DFT results

Pb2CdI6 [P-31m]
functional: DFT (LDA)
remark: doubtful: it includes the strain energy of another functional's geometry
formation energy: -0.9 eV/atom

Y3Sc3Al2N8 [R3m], -1.5% uniaxial strain along [1-100]
functional: DFT-PBEsol
energy relative to the unstrained cell: 2.464 meV/atom
uniaxial stress, positive in tension: -4.596 GPa

α-NiMoO4 [C2/m]
functional: GW (G₀W₀@r2SCAN)
calculated band gap: 4.1 eV
measured: optical gap = 2.81 eV (powder, UV-Vis diffuse reflectance)

Mn2Ni4PtPd [Pmmm], +0.75% biaxial strain in the (001) plane
functional: PBEsol+DMFT
calculated band gap: 0.0 eV